rhombohedral ScSbSe2Te in R3m, +0.8% biaxial strain in the (0001) plane | DFT (LDA) (remark: doubtful) | electronic density of states near the Fermi level (within about 0.2 eV) 0.115 states/eV per atom
monoclinic NiCoGeSi in P21, +1.6% biaxial strain in the (001) plane | LAK | electronic density of states near the Fermi level (within about 0.2 eV) 0.457 states/eV per atom